Simulation summary

Crystal	Space group	System	Method	Remark	Mean electron effective mass [electron masses]
Hf2CN4	P-3m1	-	DFT-HSE06	-	0.89
palmierite-type Ba₃Nb₂O₈	-	ε_biax = +0.5% in the (0001) plane	DFT-PBEsol	-	0.43
ScZrTaO6	P42nm	+0.75% shear strain between [001] and [110]	DFT-PBEsol	doubtful	1.39
C4Se6	P21/c	-	DFT (LDA)	-	1.28